Computed values

formula & symmetry & case & theory & remark & result \\
\hline
C1 Si6 Sn1 & R3m, No. 160 & antimony replacing tin, 1 out of 4 & GGA-PBEsol & - & density of states within about 0.4 eV of the Fermi level 0.182 states/eV per atom \\
Ba2RuNbO6 & P4/mmm & N substituting for O (next to 2 Nb), 8.33% N & GGA-PBE & - & density of states within about 0.4 eV of the Fermi level 0.292 states/eV per atom; spin polarisation near the Fermi level -16.75 % \\
β1-trinickel silicide & - & - & DFT-LDA & doubtful & density of states within about 0.4 eV of the Fermi level 0.499 states/eV per atom \\
nickel monoaluminide (NiAl) & P4/mmm, No. 123 & (001) biaxial strain, ε∥ = -1% & DFT-LDA & - & density of states within about 0.4 eV of the Fermi level 0.434 states/eV per atom \\
C15 CaAl2 & Fd-3m & Ge substituting for Al, 1 in 16 & r²SCAN & - & density of states within about 0.4 eV of the Fermi level 0.442 states/eV per atom \\
NbWAl6 & P4/mmm & Zn substituting for Al (next to 8 Al and 4 W), 4.17% Zn & r²SCAN & - & density of states within about 0.4 eV of the Fermi level 0.312 states/eV per atom \\
Pt2 S1 Se3 & Pm, No. 6 & antimony replacing platinum (next to 2 S and 4 Se), 25% Sb substitution & rev-vdW-DF2 & - & density of states within about 0.4 eV of the Fermi level 0.366 states/eV per atom \\
Li2 Sn5 & P4/mbm, No. 127 & - & WC & - & density of states within about 0.4 eV of the Fermi level 0.334 states/eV per atom \\
Mg5Au & R32 & - & r²SCAN+rVV10 & - & density of states within about 0.4 eV of the Fermi level 0.315 states/eV per atom \\
TiPt3 & Cmmm & under -0.5% of biaxial strain in the (110) plane & DFT-LDA & - & density of states within about 0.4 eV of the Fermi level 0.553 states/eV per atom \\
Mo1 Re1 S4 & Pmma, No. 51 & - & rev-vdW-DF2 & - & density of states within about 0.4 eV of the Fermi level 0.425 states/eV per atom \\
Rh1 Ru11 & Amm2, No. 38 & neutral hydrogen at an interstitial site, cell size N_atoms = 36 & AM05 & - & density of states within about 0.4 eV of the Fermi level 0.797 states/eV per atom \\
InAlPSb & R3m & S substituting for Sb, 1 in 7 & GGA-PBE & doubtful & density of states within about 0.4 eV of the Fermi level 0.157 states/eV per atom \\
Co6 Li1 P4 & P-6m2, No. 187 & - & WC & - & density of states within about 0.4 eV of the Fermi level 0.577 states/eV per atom \\
Bi3 S2 Sb3 Se4 & P3m1, No. 156 & neutral vacancy on the selenium sublattice (site 1 of 4), cell size N_atoms = 36 & DFT-LDA & doubtful & density of states within about 0.4 eV of the Fermi level 0.219 states/eV per atom \\
Au1 Sb2 Sn2 & P-1, No. 2 & - & r²SCAN+D3(BJ) & - & density of states within about 0.4 eV of the Fermi level 0.395 states/eV per atom \\
Co4 Cu1 Ir1 Mo1 W1 & Pm, No. 6 & - & DFT-LDA & - & density of states within about 0.4 eV of the Fermi level 0.904 states/eV per atom \\
C1 Re2 & P63/mmc, No. 194 & silver replacing rhenium, 1 out of 16 & r²SCAN & - & density of states within about 0.4 eV of the Fermi level 0.343 states/eV per atom \\
Ag3In & P-6m2 & - & PBE+D3 & doubtful & density of states within about 0.4 eV of the Fermi level 0.288 states/eV per atom \\
Al1 B3 P2 Sb2 & Cmm2, No. 35 & neutral vacancy on the aluminum sublattice, cell size N_atoms = 32 & r²SCAN & - & density of states within about 0.4 eV of the Fermi level 0.151 states/eV per atom \\
Nb1 Ta3 & Fm-3m, No. 225 & neutral vacancy on the tantalum sublattice (next to 8 Ta), cell size N_atoms = 32 & r²SCAN+rVV10 & - & density of states within about 0.4 eV of the Fermi level 1.168 states/eV per atom \\
C14 Laves phase ZrRe2 & - & neutral nitrogen at an interstitial site, cell size N_atoms = 36 & DFT-LDA & doubtful: the average over energy may be far from the value at the Fermi level itself, and can even change the other way & density of states within about 0.4 eV of the Fermi level 0.888 states/eV per atom \\
C4 Ta3 Zr1 & Pm-3m, No. 221 & - & GGA-PBE & doubtful & density of states within about 0.4 eV of the Fermi level 0.318 states/eV per atom \\
MoGeSi & I4mm & neutral Ge-on-Mo antisite, 27-atom cell & GGA-PBE & - & density of states within about 0.4 eV of the Fermi level 0.283 states/eV per atom \\
As1 In3 Sb2 & P3m1, No. 156 & neutral vacancy on the indium sublattice (next to 1 As and 3 Sb), cell size N_atoms = 24 & GGA-PBEsol & doubtful & density of states within about 0.4 eV of the Fermi level 0.342 states/eV per atom \\
N3 Nb1 Ti1 Zr1 & Imm2, No. 44 & - & GGA-PBEsol & - & density of states within about 0.4 eV of the Fermi level 0.406 states/eV per atom \\
Hf3 S3 Se1 Te4 Zr1 & Cm, No. 8 & - & PBE+D3(BJ) & - & density of states within about 0.4 eV of the Fermi level 0.209 states/eV per atom; energy of mixing from Hf3ZrSe4Te4 and Hf3ZrS4Te4 in the Cm structure -0.902 meV/atom \\
hessite (silver(I) telluride) & - & neutral vacancy on the silver sublattice (10-fold site), cell size N_atoms = 24 & optB88-vdW & - & density of states within about 0.4 eV of the Fermi level 0.301 states/eV per atom \\
palladium silicide (Pd2Si) & I4/mmm, No. 139 & gold replacing palladium, +1.5% (001) epitaxial strain, dopant fraction 1/16 & MS2 & - & density of states within about 0.4 eV of the Fermi level 0.433 states/eV per atom \\
Ge2 Si2 Ti1 W1 & C2, No. 5 & - & GGA-PBE & - & density of states within about 0.4 eV of the Fermi level 0.365 states/eV per atom \\
Al3 Co1 Rh1 Ru1 & Amm2, No. 38 & - & LAK & - & density of states within about 0.4 eV of the Fermi level 0.243 states/eV per atom \\
L12 ScPt3 & Pm-3m, No. 221 & - & GGA-PBE & doubtful & density of states within about 0.4 eV of the Fermi level 0.632 states/eV per atom \\